DFT results

Within r²SCAN, V3Cu in Cmmm is found to have a longest distance from V to its first shell of neighbours of 3.083 Å.
Within r²SCAN, V<sub>2</sub>MoO<sub>8</sub> in Cmm2, orthorhombic (ε_[001] = -1%, uniaxial) is found to have a longest distance from V to its first shell of neighbours of 2.006 Å and a mean transverse strain of 0.118 %.
Within r²SCAN, NbVO<sub>5</sub> in Ama2, orthorhombic (+1.2% biaxial strain parallel to (001)) is found to have a longest distance from V to its first shell of neighbours of 1.705 Å and a strain normal to the (001) plane of -2.198 %.
VRh in Cmmm, orthorhombic (ε_[001] = -0.8%, uniaxial) was studied in r²SCAN, where its longest distance from V to its first shell of neighbours equals 2.766 Å and its mean transverse strain equals 0.218 %.
Mg<sub>3</sub>V<sub>2</sub>O<sub>8</sub> in Cmce, orthorhombic was studied in r²SCAN, where its longest distance from V to its first shell of neighbours equals 1.792 Å.
Within r²SCAN, paramontroseite VO<sub>2</sub> (+2% biaxial strain parallel to (001)) is found to have a longest distance from V to its first shell of neighbours of 2.074 Å and a strain normal to the (001) plane of -1.795 %.
V5Si in Cmmm (at 4.5 GPa) was studied in r²SCAN, where its longest distance from V to its first shell of neighbours equals 3.097 Å and its change in volume equals -2.116 %.
Within r2SCAN+D3(BJ), Sc<sub>3</sub>VO<sub>4</sub>Br<sub>4</sub> in Fmm2, orthorhombic (at 1.5 GPa) is found to have a longest distance from V to its first shell of neighbours of 2.133 Å and a change in volume of -3.903 %.
V2Rh3 in Immm (at 4 GPa) was studied in r²SCAN, where its longest distance from V to its first shell of neighbours equals 2.919 Å and its change in volume equals -1.527 %.
Within r²SCAN, Ag2VPO6 in C2/m (+1% biaxial strain in the (010) plane) is found to have a longest distance from V to its first shell of neighbours of 1.693 Å and a strain normal to the (010) plane of -0.488 %.
Within r²SCAN, VGa in Cmcm (+0.75% biaxial strain in the (001) plane) is found to have a longest distance from V to its first shell of neighbours of 2.880 Å and a strain normal to the (001) plane of -0.758 %.
TaVGa in Imma was studied in r²SCAN, where its longest distance from V to its first shell of neighbours equals 2.532 Å.
Within r²SCAN, VP<sub>2</sub> in C2/m, monoclinic (ε_[001] = +0.8%, uniaxial) is found to have a longest distance from V to its first shell of neighbours of 3.107 Å and a mean transverse strain of -0.149 %.
VNi in P2<sub>1</sub>/m, monoclinic (ε_[010] = +1.6%, uniaxial) was studied in r²SCAN, where its longest distance from V to its first shell of neighbours equals 2.752 Å and its mean transverse strain equals -0.394 %.
Within r²SCAN, VPd<sub>2</sub> in Immm, orthorhombic (ε_[001] = -1.6%, uniaxial) is found to have a longest distance from V to its first shell of neighbours of 2.735 Å and a mean transverse strain of 0.547 %.